compound  symmetry  functional  remark  energy of mixing from LiLuTe2 and LiScTe2 in the P-3m1 structure [meV/atom]
lithium lutetium scandium telluride (Li<sub>3</sub>LuSc<sub>2</sub>Te<sub>6</sub>)  P-31m  HSE  doubtful: it includes the strain energy of another functional's geometry  3.360